We ran DFT-HSE06 on Sn on Ge's site next to interstitial H in diamond-cubic Ge (Fd-3m) (at the measured lattice, charge 0, spin 1/2, about C3v symmetry, nucleus: Ge with 4 Ge at 2.45 to 2.46 Å, 9.14 Å from the atom with the most spin, mean of 3 alike) (remark: this charge is never the stable one; sensitive to the k-mesh; the isotropic part lacks core polarization) and found that its smallest-magnitude principal value of the ⁷³Ge hyperfine tensor is -2.75 MHz, its ⁷³Ge hyperfine principal value A2 (ordered by magnitude) is -2.80 MHz and its ⁷³Ge A-tensor eigenvalue of largest magnitude is -4.03 MHz.
When substitutional Zr on the Al site next to substitutional Ge on the Al site (Zr_Al–Ge_Al) in w-AlN (charge +1, spin 1/2, about Cs symmetry, nucleus: Ge with 4 N at 1.85 to 1.89 Å, part of the defect, 3.35 Å from the atom with the most spin) is calculated with DFT-HSE06 (remark: this charge is never the stable one; the isotropic part lacks core polarization), the smallest-magnitude principal value of the ⁷³Ge hyperfine tensor is -41.4 MHz, the ⁷³Ge hyperfine principal value A2 (ordered by magnitude) is -41.6 MHz and the ⁷³Ge A-tensor eigenvalue of largest magnitude is -44.9 MHz.
When substitutional Ge on the Al site next to substitutional Ga on the Al site (Ge_Al–Ga_Al) in alpha-Al2O3 (R-3c) (charge 0, spin 1/2, about C3 symmetry, nucleus: Ge with 6 O at 1.97 to 2.12 Å, part of the defect and with the most spin) is calculated with DFT-HSE06 (remark: this charge is never the stable one; the isotropic part lacks core polarization), the smallest-magnitude principal value of the ⁷³Ge hyperfine tensor is -1643 MHz, the ⁷³Ge hyperfine principal value A2 (ordered by magnitude) is -1643 MHz and the ⁷³Ge A-tensor eigenvalue of largest magnitude is -1645 MHz.
When Mn on Ge's site in rutile GeO2 (P42/mnm) (charge -1, spin 2, about D2h symmetry, nucleus: Ge with 6 O at 1.85 to 1.93 Å, 2.86 Å from the atom with the most spin, mean of 2 alike) is calculated with DFT-HSE06 (remark: the isotropic part lacks core polarization), the smallest-magnitude principal value of the ⁷³Ge hyperfine tensor is -3.70 MHz, the ⁷³Ge hyperfine principal value A2 (ordered by magnitude) is -3.74 MHz and the ⁷³Ge A-tensor eigenvalue of largest magnitude is -4.24 MHz.